[r2SCAN+rVV10] glassy aluminum barium boron oxynitride (Ba/(Al+Ba+B) = 0.24, B/(Al+Ba+B) = 0.06, N/(N+O) = 0.49) (remark: a learned potential made the glass): average distance between bonded atoms = 2.202 Å, formation energy E_f = -2.182 eV per atom
[r2SCAN+rVV10] glassy silicon calcium boron oxynitride (Ca/(Si+Ca+B) = 0.25, B/(Si+Ca+B) = 0.12, N/(N+O) = 0.59) (remark: a learned potential made the glass): average distance between bonded atoms = 1.945 Å, formation energy E_f = -1.908 eV per atom